First-principles data

| crystal | symmetry | case | method | CBM depth below vacuum [eV] |
|---|---|---|---|---|
| Ca2Ba3Si2N6(110) slab | No. 15 | terminated by N over Ba, from the bulk band edges | HSE | -0.08 |
| AlY2F9(0001) slab | No. 164 | terminated by half a layer of F over Y, from the bulk band edges | r²SCAN | 2.84 |